DFT results

InGaAl4N3P3 (No. 8) / WC (remark: doubtful: it includes the strain energy of another functional's geometry) / formation energy referenced to the Cm phases of Ga2Al4N3P3 and In2Al4N3P3 -3.090 meV per atom